compound; system; method; remark; CN_eff(Gd); maximum atomic displacement of Gd relative to its ideal position [Å]; maximum atomic displacement of O relative to its ideal position [Å]
rutile TiO2 with 2 Ti replaced by Gd and 1 oxygen vacancy in a supercell of 8 formula units; lowest arrangement found, stress-free, space group C2; r2SCAN+rVV10; not checked against measurements; 5.9; 0.22; 0.36